PBEsol (partly with r²SCAN force constants) + T-matrix and Boltzmann transport predicts that $\mathrm{Ni_{C}}$ in 4H-SiC (4H polytype, quasi-cubic (k) C site, neutral, averaged over directions) (remark: the same calculation in r2SCAN missed its lab check; from a small supercell, whose images affect the defect strongly) has a critical defect density n$_{c}$ for a 10% loss of lattice thermal conductivity (LTC) at 300 K of 7.4e+17 cm⁻³ and a critical defect density n$_{c}$ for a 50% loss of lattice thermal conductivity (LTC) at 300 K of 1.9e+19 cm⁻³.